First-principles data

caesium metaphosphate in No. 14 was studied in r2SCAN+rVV10, where its K_0 equals 31 GPa.